First-principles data

In the lab, GaP (F-43m) shows a band gap of 2.27 eV (zincblende, 300 K). Within GGA-PBEsol, zinc-blende GaP is found to have a theoretical widest gap in the density of states around E$_{F}$ of 1.460 eV and a theoretical E$_{LUMO}$ − E$_{HOMO}$ of 1.460 eV.